DFT results

1. Zn₄MoZr [F4̄3m, cubic]: r2SCAN electrons per atom (filled shells, Zr 4d) 3.6, band centre from the Fermi level (filled shells, Zr 4d) -1.56 eV, electrons per atom (filled shells, Mo 4d) 5.8, band centre from the Fermi level (filled shells, Mo 4d) -1.18 eV, electrons per atom (filled shells, Zn 3d) 9.9, band centre from the Fermi level (filled shells, Zn 3d) -7.33 eV
2. TaTi₂ScN₄ [P2/m, monoclinic]: r2SCAN electrons per atom (filled shells, N 2p) 4.2, band centre from the Fermi level (filled shells, N 2p) -5.61 eV